r2SCAN meta-GGA run on LaNiO6Cl (P312) (remark: not the ground state) finished: cell volume per atom = 11.9 Å³/atom
r²SCAN+SOC run on Sc4Hf2TlIn (P4/mmm), (001) biaxial strain, ε = -0.75% finished: DOS within ~0.4 eV of EF = 0.955 states/eV per atom
r2SCAN meta-GGA run on Mg2LaTaO6 (R-3), under 7.5 GPa finished: cell volume per atom = 12.3 Å³/atom
DFT (PBEsol) run on Pd2AuCoSn4 (P-3m1) finished: DOS within ~0.2 eV of EF = 0.579 states/eV per atom
r²SCAN-L run on In2Te (P63/mmc) finished: computed band gap = 0.00 eV
DFT-LDA run on Re5FeCo4 (P4/mmm) finished: magnetization M = 0.05 μB/atom
TM run on Ac2SeH4 (R-3m) finished: cell volume per atom = 17.0 Å³/atom
DFT-LDA run on W3Mo2 (Fmmm), [001] axis strained uniaxially by -1.5% (remark: doubtful) finished: strain energy per atom = 4.074 meV/atom
r²SCAN+rVV10+SOC run on RuCoNi2Si8 (R-3m) finished: DOS within ~0.4 eV of EF = 0.247 states/eV per atom
mBEEF run on Sr2MgH6 (P-3m1), [11-20] axis strained uniaxially by +1% finished: strain energy per atom = 0.251 meV/atom, uniaxial stress σ (positive in tension) = 0.807 GPa
DFT (PBEsol) run on Mg2STe (R3m) finished: cell volume per atom = 27.5 Å³/atom
MACE-MPA-0 (machine-learned potential) run on Mg2HgSSe2 (Cmc21) finished: cell volume per atom = 27.1 Å³/atom
r2SCAN meta-GGA run on HfRhGe (Pnma) finished: bulk elastic modulus = 187 GPa
r2SCAN meta-GGA run on Zr2TiMoN4 (P2/m), -1.5% biaxial strain in the (100) plane finished: cell volume per atom = 10.8 Å³/atom
TM run on W4Te7S (Pm) finished: DOS within ~0.4 eV of EF = 0.264 states/eV per atom
r2SCAN meta-GGA run on VPt (Pm-3m) finished: mass density = 13.50 g cm⁻³, average distance from each atom to its closest neighbor = 2.699 Å, unit-cell edge length a = 3.117 Å, ⟨d⟩ from the V site to its 8 NNs = 2.699 Å
r²SCAN+SOC run on Mo3VS8 (Cmcm) (remark: doubtful: it includes the strain energy of another functional's geometry) finished: energy relative to the Pmm2 ordering = 2.492 meV/atom
HSE06 hybrid DFT run on In7Te (Fm-3m), [110] axis strained uniaxially by +0.75% (remark: doubtful: the k-mesh, or the interpolation on it, may be too coarse) finished: DOS within ~0.2 eV of EF = 0.393 states/eV per atom, strain energy per atom = -0.083 meV/atom, uniaxial stress σ (positive in tension) = -0.059 GPa
DFT (PBEsol) run on FeS2I (C2/m), +3% biaxial strain in the (001) plane finished: d_max from Fe to its first coordination shell = 2.294 Å, strain along the (001) plane normal = -1.656 %
revM06 run on Zr3TiO8 (I-42m), +1.6% biaxial strain in the (001) plane, other dimensions held finished: computed lowest direct bandgap = 7.263 eV
rVV10 run on C14H10N4S4 (C2/m) finished: formation energy from the elements = 0.04 eV/atom
r2SCAN meta-GGA run on Ge3Pb8C (P3m1) finished: DOS within ~0.4 eV of EF = 0.277 states/eV per atom
DFT (PBEsol) run on CuCdAlSe3 (Cm) finished: formation energy from the elements = -0.57 eV/atom
r2SCAN meta-GGA run on RhZn2Ga (P21/m), (001) biaxial strain, ε = +0.5% finished: unit-cell edge length a = 5.223 Å, unit-cell parameter b = 4.154 Å, c-axis length = 5.291 Å, mass density = 8.919 g cm⁻³, average distance from each atom to its closest neighbor = 2.503 Å, minimum first-shell distance around Zn = 2.430 Å